- AlInI₆O₁₈ [P3]: DFT (PBE) (remark: doubtful) CBM effective mass 1.86 m_e
- C11b TaNi₂, (110)-oriented surface, t_film = 9.0 Å: EAM (force field) surface energy per unit area 2.03 J/m2
- Ge₂SSe [P2₁/m], two-dimensional (2D) nanosheet, 1-layer-thick film: rev-vdW-DF2 mean nearest-neighbor separation 2.468 Å, geometric thickness (center to center of the outermost atoms) 2.504 Å, a-axis lattice constant 3.831 Å, cell length b 4.284 Å
- PdNiSi2 [Pmn21], (010) surface, 21.5 Å film: vdW-DF2 (remark: doubtful: it includes the strain energy of another functional's geometry) surface energy per unit area 1.12 J/m2
- CdMg2ZnO4 [Amm2]: MACE-MPA-0+D3(BJ) (machine-learned potential) bulk modulus K 101 GPa
- In₃P₂As [I-4m2], neutral V_{As} center, cell size N_atoms = 30: PW91 (remark: doubtful: the moment doesn't fit the electron count, so bands are partly filled on this k-mesh) net spin magnetisation per cell 0.748 Bohr magnetons, highest spin magnetic moment among all atomic sites 0.082 Bohr magnetons
- Ge4Se3S, sheet: DFT (LDA) ionization energy 4.45 eV
- Ga₄AlSbAs₄ [Cm]: MACE-MPA-0 (machine-learned potential) ΔHf -0.33 eV/atom